[HSE03] antiperovskite Ti3AlC, (001) in-plane biaxial strain of +2.4%, no out-of-plane cell relaxation: calculated bandgap energy = 0.0 eV
[rev-vdW-DF2] rhombohedral MgAl2Se4 in R-3m, no. 166 (remark: without LO-TO splitting): top zone-centre optical mode = 461 cm-1
[PET-OMAD-S (machine-learned potential)] BaSr5Ga6 in Cm: B0 = 26 GPa
[GGA-PBEsol] monoclinic Na2H2SSe in Pm, no. 6: hole eff. mass (directional harmonic avg.) = 0.661 mₑ, Hill shear modulus = 7.56 GPa, aggregate Young's modulus Y (VRH) = 20.24 GPa, Hill-averaged Poisson ratio = 0.338, isotropic aggregate VP = 3.531 km s⁻¹
[PET-OMat-S (machine-learned potential)] Zr4InSiN2 in P-6m2 (remark: without LO-TO splitting): top zone-centre optical mode = 499 cm-1
[SCAN] TaB4 in P63/mmc: calculated bandgap energy = 0.0 eV
[r2SCAN+D3(BJ)-ATM] orthorhombic BaSrMgAs2 in Cmc21, no. 36: static dielectric constant κ = 15
[r2SCAN+D3(BJ)] trigonal GaSnSe3 in P-31m, no. 162, (0001) in-plane biaxial strain of +1.5%, no out-of-plane cell relaxation: mean NN distance = 2.588 angstrom, shortest Se–X distance (X in the first shell) = 2.568 angstrom, longest center-to-vertex distance in the Se coordination polyhedron = 2.669 angstrom
[r2SCAN+SOC] WMoRu3Rh3 in Amm2: mean density of states in a window of roughly ±0.2 eV centred on EF = 0.573 states/eV per atom
[PET-OMat-S (machine-learned potential)] NaICl2 in R-3m: ΔEf = -1.0 eV atom⁻¹
[r²SCAN] AgNi4Sn in F-43m (remark: without LO-TO splitting): top zone-centre optical mode = 351 cm-1
[GGA-PBEsol] orthorhombic RbSnH in Ama2, no. 40 (remark: doubtful): hole eff. mass (directional harmonic avg.) = 0.648 mₑ